First-principles data

* CrO(PO4) in Pnma: r²SCAN+U+rVV10 average volume per atom 11.5 Å³ per atom
* Sr2GaTaO6 in I4/m: r²SCAN E_f -3.05 eV per atom
* ScIn7 in P4/mmm: r²SCAN net spin moment 0.00 μB per atom
* Ho3CuGeS7 in P6_3: DD-r²SCANH (remark: 4f levels left out) Eg^dir − Eg (DD-r2SCANH) 0.00 eV
* CaNiIn2 in Cmcm: r²SCAN E_f -0.44 eV per atom
* YCuSn2 in P4/nmm: r²SCAN E_f -0.48 eV per atom
* (1 1 1)-oriented HfCoSi3 surface in Cmmm, no spin: r²SCAN E_vac − EF 4.33 eV
* CaScSb in P4/nmm: r²SCAN DOS(EF)/(mean DOS on the emptier side) 0.50, avg. density of states g(E) (emptier side) 0.45 per eV per atom